Simulation summary

At the r2SCAN+rVV10 level, the reaction Se-Se + H2O → Se-OH + H-Se of one molecule with one Se-Se bond in As2Se3 (amorphous) (at one 2.36 Å bond picked as typical, with the attacked Se bonded to 1 Se and 1 As, and the leaving Se to 1 Se and 1 As at an angle of 108° to the bond, in the product) (remark: a learned potential made the glass) shows a Bader charge of the attacked Se of 0.32 e, a Bader charge of the leaving Se of -0.05 e, a Bader charge of the molecule's O of -1.08 e and a Bader charge of the transferred H of -0.02 e.